Calculated properties

Task: estimate the r2SCAN meta-GGA result for Sc2Cu2S5 [P42/m] (remark: without LO-TO splitting).
Answer: highest zone-center phonon 344 cm⁻¹

Task: estimate the PET-OMat-S (machine-learned potential) result for NiAu₂ [Cmmm].
Answer: formation energy 0.07 eV per atom

Q: What does r2SCAN meta-GGA give for Ni₆AlTe₂ [I4mm]?
A: The computed band gap is 0.00 eV.

Task: estimate the rVV10 result for C18H10F3NO6S4 [P-1] (at 3 GPa).
Answer: longest distance from O to its first shell of neighbours 1.464 Å and change in volume -12.43 %

Q: What does DD-RSH-CAM give for BaHfAs₂O₈ [P3̄m1]?
A: The computed smallest direct gap is 7.978 eV and the median energy of the optical transitions is 14.13 eV.

Task: estimate the LAK result for RhCo₂CuAl₄ [R3̄m] (remark: doubtful: it includes the strain energy of another functional's geometry).
Answer: formation energy -0.48 eV per atom

Task: estimate the r2SCAN meta-GGA result for Pb3MgSnSe5 [R-3m] (R-3m order with 33% unlike pairs).
Answer: volume 27.3 Å³ per atom

Q: What does WC give for LiNbTe₂ [P6₃/mmc]?
A: The volume is 22.7 Å³ per atom.

Task: estimate the r2SCAN meta-GGA result for BaBiN₃ [Pm3̄m].
Answer: volume 16.8 Å³ per atom

Q: What does rVV10 give for Pd₂Se₃ [R3̄m] (external pressure of 1 GPa)?
A: The volume is 20.0 Å³ per atom.

Task: estimate the rev-vdW-DF2 result for HfSnTe4 [Cmc21].
Answer: formation energy -0.48 eV per atom

Task: estimate the evGW@r²SCAN result for In3GaPAs3 [Cm] (-2% biaxial strain in the (001) plane).
Answer: computed band gap 0.74 eV

Task: estimate the SOGGA11 result for Y₄P₃Bi [Pm3̄m].
Answer: longitudinal speed of sound in a polycrystal 5.043 km/s, transverse speed of sound in a polycrystal 3.002 km/s and elastic Debye temperature 335.9 K

Task: estimate the r²SCAN+D3(BJ) result for CSe₂ [P4₂/mnm] (external pressure of 3 GPa).
Answer: lowest optical phonon at the zone centre (negative if imaginary) 55.63 cm⁻¹

Task: estimate the DFT (PBEsol) result for FeNi₉Cu₂ [P4/mmm] (under uniaxial strain of +1.2% in the [001] direction).
Answer: density of states within about 0.4 eV of the Fermi level 1.184 states/eV per atom, spin polarisation near the Fermi level -49.73 %, largest spin moment on one atom 2.721 μB, energy relative to the unstrained cell 0.707 meV/atom and uniaxial stress, positive in tension 1.794 GPa

Task: estimate the DFT-LDA result for Ba₆Bi₃Se₂ [I4/mmm].
Answer: formation energy -1.24 eV per atom